DFT results

[rev-vdW-DF2] clean tungsten (110) surface, ordered monolayer of the phosphonic acid C10H6F17O3P (R-PO(OH)2 → RPO3H* + ½ H2, R = 1H,1H,2H,2H-perfluorodecyl), 2.83 molecules/nm², 1 per cell (remark: this kind of calculation missed its lab check; such changes were mostly too negative): work function shift ΔΦ on coating = -1.79 eV
[BEEF-vdW on rev-vdW-DF2 geometries] unmodified WO3(001) in the monoclinic phase, ordered monolayer of the phosphonic acid C6H7O3P (R-PO(OH)2 → RPO3H* + H*, R = phenyl, H* on a surface anion), 1.84 molecules/nm², 1 per cell (remark: this kind of calculation missed its lab check; such changes were mostly too negative; protons moved, so the layer isn't quite the equation's product): work function change upon coating (vacuum level shift, no band bending) = -1.25 eV
[BEEF-vdW on rev-vdW-DF2 geometries] bare Co(0001), ordered monolayer of the phosphonic acid C11H25O4P (R-PO(OH)2 → RPO3H* + ½ H2, R = 11-hydroxyundecyl), 3.17 molecules per nm², 1 per cell (remark: this kind of calculation missed its lab check; such changes were mostly too negative): work function shift ΔΦ on coating = -0.42 eV
[rev-vdW-DF2] clean molybdenum (110) surface, ordered monolayer of the phosphonic acid C10H6F17O3P (R-PO(OH)2 → RPO3H* + ½ H2, R = 1H,1H,2H,2H-perfluorodecyl), 2.86 molecules/nm², 1 per cell (remark: this kind of calculation missed its lab check; such changes were mostly too negative): work function shift ΔΦ on coating = -0.84 eV